Calculated properties

* bare (100) face of TiN, reaction [C6H6N]* + GaCl3 → Cl* + [C6H6N]GaCl2 at a full inhibitor layer of aniline (bound by aniline → C6H6N* + ½ H2; 4.5 per nm²), in-plane cell area 1.78 nm²: r2SCAN+rVV10 (remark: not checked against measurements) reaction energy (from the separated reactants to the adsorbed products) 0.01 eV, reaction energy (from the separated reactants to the separated products) 0.56 eV
* amorphous HfO₂ with 6.7×10¹⁴ OH/cm², reaction O-H* + HfCp(NMe2)3 → O-Hf(C5H5)(NMe2)2* + HNMe2 (HfCp(NMe2)3 = (cyclopentadienyl)tris(dimethylamido)hafnium) at a full inhibitor layer of octylphosphonic acid (bound by OctPO3H2 + OH* → PC8H17O3* + H* + H2O; 5.0 per nm²), less one molecule per cell,, 1.19 nm² supercell, gas pressure 10 Pa: transition-state theory on ωB97M-V//r2SCAN+rVV10 (remark: not checked against measurements; from a constrained structure, not a true saddle; one patch of a glass that a learned potential made; the final products' energy is unknown; the reference layer relaxed to a lower form; with estimated vibrations) log10 of the net rate per site in s⁻¹, ignoring competing reactions (150 °C) -84.6, log10 of the net rate per site in s⁻¹, ignoring competing reactions (250 °C) -69.8, log10 of the net rate per site in s⁻¹, ignoring competing reactions (350 °C) -59.8
* hydrogen-passivated Si₀.₅Ge₀.₅(100)-(2×1) surface with a single H on every dimer atom, reaction Ge-H* + MoF6 → Ge-MoF5* + HF, in-plane cell area 1.22 nm²: r2SCAN+rVV10 (remark: this method missed its lab check on barriers; a higher saddle may lie on the way; one random arrangement of the alloy; the path was followed in a higher electronic state) transition-state energy (relative to the separated reactants) 0.83 eV
* bare W(110), reaction [C6H5N]H* + HfCp(OMe)3 → [C6H5N]Hf(C5H5)(OMe)2* + MeOH (HfCp(OMe)3 = (cyclopentadienyl)trimethoxohafnium) at a full inhibitor layer of aniline (bound by aniline → C6H6N* + ½ H2; 2.7 per nm²), 1.48 nm² cell: rev-vdW-DF2//r2SCAN+rVV10 (remark: not checked against measurements) transition-state energy (relative to the separated reactants) 0.33 eV, activation barrier (from the adsorbed state) 1.08 eV, reaction energy (from the separated reactants to the adsorbed products) 0.13 eV, reaction energy (from the separated reactants to the separated products) 0.49 eV
* amorphous SiO2 with 4.1 OH per nm², reaction O-[C3H9Si]* + Mn(iPr-amd)2 → O-Mn(iPr-amd)* + [C3H9Si]iPr-amd (Mn(iPr-amd)2 = bis(N,N'-diisopropylacetamidinato)manganese) at a full inhibitor layer of (dimethylamino)trimethylsilane (bound by SiMe3(NMe2) + H* → SiC3H9* + C2H7N; 2.8 per nm²), 1.45 nm² cell, gas at 10 Pa: transition-state theory on r2SCAN+rVV10 (remark: not checked against measurements; a higher saddle may lie on the way; an unconfirmed saddle; one patch of a glass that a learned potential made; the slab has a lower form; with estimated vibrations) log10 of the prefactor of the reaction from the adsorbed state in s⁻¹ (250 °C) 9.3, log10 of the rate constant of the reaction from the adsorbed state in s⁻¹ (250 °C) -24.1
* non-crystalline RuO₂ skin on Ru(0001) carrying 3.8 OH groups per nm² (native oxide of ruthenium, modelled), reaction C3H9OSi* + H* → C3H10OSi at a full inhibitor layer of (dimethylamino)trimethylsilane (bound by SiMe3(NMe2) + H* → SiC3H9* + C2H7N; 2.5 per nm²), in-plane cell area 1.57 nm²: rev-vdW-DF2//r2SCAN+rVV10 (remark: r2SCAN+rVV10 missed its lab check on layers' densities and losses; its electronic state is in doubt; one patch of a glass that a learned potential made) activation barrier 0.61 eV, reaction energy (to the adsorbed products) 0.22 eV, reaction energy (to the separated products) 1.59 eV, desorption energy of the gaseous product 1.38 eV
* bare cubic TaN(100), distorted, H2O adsorbed on a full inhibitor layer of butylphosphonic acid (bound by BuPO3H2 → PC4H10O3* + ½ H2; 5.2 per nm²), in-plane cell area 1.54 nm²: transition-state theory on rev-vdW-DF2//r2SCAN+rVV10 (remark: r2SCAN+rVV10 missed its lab check on layers' densities and losses; the ideal slab's distortion is peculiar to this cell; the reference surface relaxed to a lower form) log10 of the rate constant of molecular desorption in s⁻¹ (250 °C) 13.0, log10 of the rate constant of molecular desorption in s⁻¹ (350 °C) 13.0, log10 of the rate constant of molecular desorption in s⁻¹ (450 °C) 12.9
* clean Ru(0001), reaction HfCp2Me2 → C12H15Hf* + H* (by C-H scission; HfCp2Me2 = bis(cyclopentadienyl)dimethylhafnium) at a full inhibitor layer of trimethoxy(propyl)silane (bound by Si(nPr)(OMe)3 → SiC6H15O3* + ½ H2; 1.9 per nm²), 1.57 nm² supercell, gas pressure 10 Pa: transition-state theory on optB88-vdW//r2SCAN+rVV10 (remark: not checked against measurements; an unconfirmed saddle; assumes that the H is carried off; the inhibitors move aside, over an unknown barrier; with estimated vibrations) log10 of the net rate per site in s⁻¹, ignoring competing reactions (150 °C) -9.9, log10 of the net rate per site in s⁻¹, ignoring competing reactions (250 °C) -8.7, log10 of the net rate per site in s⁻¹, ignoring competing reactions (350 °C) -7.8
* bare C54 TiSi₂(001) surface, reaction HfCp(OMe)3 → Hf(C5H5)(OMe)2* + OMe* (HfCp(OMe)3 = (cyclopentadienyl)trimethoxohafnium), in-plane cell area 1.57 nm²: optB88-vdW//r2SCAN+rVV10 (remark: not checked against measurements; other bonds change too; the slab has a lower form) reaction energy (from the separated reactants to the adsorbed products) -3.37 eV
* β-Si₃N₄(0001) functionalized with Si-H (6.0 nm⁻²) and NH (6.0 nm⁻²), reaction Ru(dmbd)(CO)3 → Ru(dmbd)(CO)2* + CO (Ru(dmbd)(CO)3 = tricarbonyl(2,3-dimethylbutadiene)ruthenium), 1.50 nm² supercell, gas pressure 10 Pa: transition-state theory on optB88-vdW//r2SCAN+rVV10 (remark: r2SCAN+rVV10 missed its lab check on sticking probabilities) Arrhenius activation energy of the reaction from the adsorbed state (250 °C) 2.18 eV, log10 of the rate constant of the reaction from the adsorbed state in s⁻¹ (250 °C) -6.8, log10 of the reverse rate constant in s⁻¹ (250 °C) 9.3, log10 of the reaction probability per collision (250 °C) -18.6
* bare Cu(111), H2 adsorbed on a full inhibitor layer of isopropanol (bound by iPrOH → C3H7O* + ½ H2; 3.4 per nm²), 1.48 nm² cell, gas at 10 Pa: transition-state theory on optB88-vdW//r2SCAN+rVV10 (remark: r2SCAN+rVV10 missed its lab check on layers' densities and losses) log10 of the equilibrium fractional coverage by the intact molecule, ignoring reactions (250 °C) -8.2
* bare W₂N(001) (tetragonal, β-Mo₂N-type), reaction HfCl4 → HfCl3* + Cl* at a full inhibitor layer of (dimethylamino)trimethylsilane (bound by SiMe3(NMe2) → SiC5H14N* + ½ H2; 2.0 per nm²), less one molecule per cell,, in-plane cell area 1.46 nm²: r2SCAN+rVV10 (remark: not checked against measurements; its electronic state is in doubt; the slab has a lower form) transition-state energy (relative to the separated reactants) -3.43 eV, activation barrier (from the adsorbed state) 0.33 eV, shift of the transition-state energy by the inhibitor (inhibited less uninhibited surface, each at its best site) 0.50 eV, reaction energy (from the separated reactants to the adsorbed products) -3.50 eV